DFT results

r²SCAN gives a random solid solution of Pd0.278Mn0.722NiAs in P-62m a mean atomic volume of 13.7 Å³/atom.
r²SCAN gives a random solid solution of La1.5Gd0.5CuO4 in I4/mmm a mean atomic volume of 14.0 Å³/atom.
r²SCAN gives a random solid solution of Ni3Si0.75Ga0.25 in Pm-3m a mean atomic volume of 10.6 Å³/atom.
r²SCAN gives a random alloy of Lu0.7In1.3Si2O7 in C2/m a mean atomic volume of 12.2 Å³/atom.
r²SCAN predicts that a random solid solution of Sr1.25Ca3.75Si3 in I4/mcm has a mean atomic volume of 28.3 Å³/atom.
r²SCAN predicts that a random solid solution of CuB0.875In0.125Se2 in I-42d has a mean atomic volume of 17.8 Å³/atom.
r²SCAN gives YAsS in Pnma a mean atomic volume of 20.8 Å³/atom.
r2SCAN+rVV10 gives C18H18Br2N2 in P21/c a mean atomic volume of 10.5 Å³/atom.